{"compound": "InAl2P2Sb", "space_group": "P3m1", "method": "SCAN", "remark": "doubtful: the average over energy may be far from the value at the Fermi level itself, and can even change the other way", "mean density of states in a window of roughly ±0.4 eV centred on EF [states/eV per atom]": 0.119}
{"compound": "Ba2 Cu1 Sn4 Zn3", "space_group": "C222, No. 21", "system": "Ge atom occupying a Sn lattice site (Ge_Sn) (site 1 of 3), 1 in every 12 substituted", "method": "HSE12s", "mean density of states in a window of roughly ±0.4 eV centred on EF [states/eV per atom]": 0.289}
{"compound": "HfZrCS", "space_group": "P-6m2", "system": "F substituting for S (next to 6 Hf), 1 in 8", "method": "PET-MAD-S 1.6 (machine-learned potential)", "ΔE_sub [eV]": -0.43}
{"compound": "Br1 Cs1 O3(11-20) surface", "space_group": "R3m, No. 160", "system": "6.4 Å slab", "method": "MS1", "electron affinity [eV]": 1.22}
{"compound": "SrLaRh2N2", "space_group": "P-4m2", "system": "neutral N vacancy, 24-atom cell, from the pure elements", "method": "vdW-DF-cx", "remark": "doubtful: it includes the strain energy of another functional's geometry", "formation energy [eV]": 3.66}
{"compound": "Al2 Ca1 O4", "space_group": "P2_1/m, No. 11", "system": "Ag atom occupying an Al lattice site (Ag_Al) (site 2 of 2), 1 in every 8 substituted", "method": "HSE06", "calculated largest energy gap near the Fermi level [eV]": 3.207, "calculated HOMO-LUMO gap [eV]": 2.338}
{"compound": "Cu2 S1 Se3 Si1 Zn1", "space_group": "P1, No. 1", "system": "neutral Cu-on-Se antisite (Cu_Se) (site 2 of 2), cell size N_atoms = 40", "method": "r2SCAN", "mean outward NN displacement Δr around the defect [Å]": -0.336, "maximum displacement of a host atom from its unrelaxed position [Å]": 1.609}
{"compound": "ordered AlP0.2Sb0.6As0.2", "space_group": "Cm, No. 8", "method": "PBEsol", "electron band mass [m_e]": 0.37}
{"compound": "Co3 Ni1(0 0 1) surface", "space_group": "Pmmn, No. 59", "system": "12.8 Å slab", "method": "HSE06", "remark": "doubtful: the run may have ended in a false, metastable or unconverged electronic or spin state", "vacuum work function [eV]": 4.79}
{"compound": "Cd2 Ge2 Sr1", "space_group": "I4/mmm, No. 139", "method": "PET-OMAD-S (machine-learned potential)", "enthalpy of formation [eV atom⁻¹]": -0.34}
{"compound": "C3 Si5", "space_group": "I-42m, No. 121", "system": "neutral C-on-Si antisite (C_Si) (4-fold site), cell size N_atoms = 32", "method": "WC", "calculated largest energy gap near the Fermi level [eV]": 0.242, "calculated HOMO-LUMO gap [eV]": 0.242}
{"compound": "Y2C electride", "space_group": "R-3m", "system": "(11-20) surface, 10.7 Å film", "measured": "bulk Y2C (R-3m): band gap = 0 eV (metallic, no gap)", "method": "SG4", "calculated energy band gap [eV]": 0.00}